First-principles data

1. Nb3Mo3Si2 in R32: DFT-r2SCAN heat of formation -0.44 eV/atom
2. Li$_{2}$O$_{2}$Zn in Pm: DFT-r2SCAN heat of formation -1.76 eV/atom
3. YPaO4 in I41/amd: DFT-r2SCAN heat of formation -4.02 eV/atom
4. LiUOsO6 in P-31c: DFT-r2SCAN heat of formation -2.26 eV/atom